Sn2HfS6 in R-3 | rVV10 | E_f: -0.83 eV per atom